Calculated properties

| Crystal | Space group | Case | Functional | E_surf [J m⁻²] |
|---|---|---|---|---|
| BaPt | Pm-3m | (111) surface | DFT-PBE | 0.5 |
| Tl₃AgO₂F₄ | No. 11 | (001) facet | r²SCAN+rVV10 | 0.4 |
| TmPtP | No. 187 | (11-22) facet | DFT-r2SCAN | 1.3 |
| Zr₂Si₂AsTe | No. 129 | (001) facet | DFT-r2SCAN | 0.1 |
| K7LiSc8Cl16F16 | Fmm2 | (021) surface | DFT-r2SCAN | 0.4 |
| PrGaGe | No. 109 | (112) facet | DFT-r2SCAN | 0.8 |
| PrPd₂Au₃ | No. 44 | (011) facet | DFT-r2SCAN | 1.1 |
| CsLaRu₄P₄ | No. 123 | (001) facet | DFT-PBE | 0.3 |
| Ti₂IrCuSn₂ | No. 122 | (101) facet | DFT-r2SCAN | 1.8 |
| PaC | Fm-3m | (100) surface | DFT-PBE | 1.3 |
| Ti₂Sb | No. 139 | (001) facet | DFT-r2SCAN | 1.0 |
| Ba₂CuNiN₂ | No. 14 | (001) facet | DFT-r2SCAN | 0.5 |